Computed values

| compound | symmetry | case | theory | remark | result |
|---|---|---|---|---|---|
| trigonal In$_{3}$Sn$_{2}$ | P$\bar{3}$m1, trigonal | - | HSE03 | - | calculated band gap 0.00 eV |
| tetragonal CdPt$_{5}$P | P4/mmm, tetragonal | constrained to the MgPt$_{5}$P lattice | HSEsol | - | DOS within ~0.2 eV of E$_{F}$ 0.313 states/eV per atom |
| tetragonal Y$_{3}$NbRu$_{4}$ | P4/mmm, tetragonal | - | HSEsol | - | V/N 17.9 A^3/atom |
| Na2PdF6 | P-3m1 | - | PBEsol | - | min. optical phonon freq. at Γ (imag. as negative) -110.1 cm-1; average ε$_{∞}$ 2.604; polarization-averaged long-wavelength refractive index 1.614; extraordinary minus ordinary refractive index -0.089 |
| tetragonal TiRuPdGa | I$\bar{4}$m2, tetragonal | - | HSE06 | - | calculated band gap 0.00 eV |
| orthorhombic FeNbO$_{4}$ | Pnc2, orthorhombic | - | r²SCAN+SOC | not the ground state | maximum local spin moment 4.143 Bohr magnetons; max. abs. orbital moment on a single atom 0.013 Bohr magnetons |
| tetragonal Sc$_{2}$Zr$_{2}$FeRuCo$_{2}$ | I4mm, tetragonal | - | HSE06 | - | polycrystalline longitudinal elastic wave velocity v$_{l}$ 5.981 km/s; v$_{t}$ (polycrystal) 3.332 km/s; Debye temperature from elastic constants 440.0 K |
| hexagonal BiSF | P6$_{3}$mc, hexagonal | - | HSEsol | - | calculated band gap 2.27 eV |